First-principles data

1. cubic Nb₆RhGa (space group Pm-3): HSE06 D(E) averaged from about 0.2 eV below to about 0.2 eV above EF 0.848 states/eV per atom
2. hexagonal IrAl₂ (space group P-62m): HSE06 computed bandgap energy 0.00 eV
3. orthorhombic ordered Sn₀.₂₅Ge₀.₇₅O₂ (space group Immm): optB88-vdW ΔH_mix relative to GeO₂ (P42/mnm) and SnO₂ (P42/mnm) 37.83 meV atom⁻¹
4. Mg2NiAl3 (space group P63/mmc): PBEsol cell volume per atom 16.1 Å^3/atom